Calculated properties

Zr7RhSr8O24(001) [#2] was studied in DFT (r2SCAN), where its surface energy per unit area equals 1.23 J/m2.
Sc5As4Se [Immm] was studied in r2SCAN+rVV10, where its volumetric mass density equals 4.94 g/cm3, its E_compound − E_competing phases equals 2 meV per atom, its E_coh per atom equals 5.30 eV/atom and its electronic density of states at the Fermi level N(EF) equals 0.20 per eV per atom.
MoSc8Si7O28 [#8] was studied in r2SCAN0 (remark: the magnetic order is undecided), where its site magnetic moment (max.) equals 0.94 μB and its saturation magnetization equals 0.05 T.
Mo8TiSc7Ba16O48 [#42] was studied in r2SCAN+U, where its incompressibility equals 155 GPa.
Within DFT (r2SCAN), the (101) surface of Zr3NiAs2 [Pnma] (no spin) is found to have a workfunction of 3.31 eV.
SnAl31(100) [#221] was studied in DFT (r2SCAN), where its surface energy per unit area equals 0.93 J/m2.
Within DFT (r2SCAN), In2Y4O [#11] is found to have a ΔEf of -1.30 eV/atom.
Within DFT (r2SCAN), Sc2GeO5 [#15] is found to have a volumetric mass density of 4.04 g/cm3, an E_compound − E_competing phases of 44 meV per atom and an E_coh per atom of 6.34 eV/atom.
SnZnCuAgTe4(110) [#82] (slab: large) was studied in the study of adsorption in HSE06 (starting from r2SCAN's structures), where its E_ads of CO (HSE06) equals -0.43 eV.
HoGa [Cmcm] was studied in DFT (r2SCAN) (remark: another defect is cheaper), where its lowest antisite pair formation energy equals 3.63 eV.
Ni6Ho3Si2 [#229] was studied in DFT (r2SCAN) (remark: 4f moments left out), where its magnetization M equals 0.00 μB/atom.
Within r2SCAN+rVV10, LiH5C3O4 [#14] is found to have a magnetization M of 0.00 μB/atom.
InBiO4 [#13] was studied in G0W0 with the Wannier-Mott model (from r2SCAN) (remark: with the binding by the Wannier-Mott model), where its calculated Eg^opt (G0W0+BSE) equals 0.99 eV and its lowest G₀W₀-BSE excitation energy at Q = 0 equals 1.00 eV.
Within r2SCAN+rVV10, TiCr3Te8 [#164] is found to have a site magnetic moment (max.) of 2.94 μB, a saturation magnetization of 0.28 T, a magnitude of the spin polarisation of the Fermi-level density of states of 36 % and an E(lowest non-FM order) − E(FM) of 6 meV per magnetic atom.
LiNaS [#129] (no spin) was studied in DFT (r2SCAN), where its volume equals 17.4 Å³ per atom.
Within DFT (r2SCAN), Ni7Si3 [#12] is found to have a ΔEf of -0.46 eV/atom.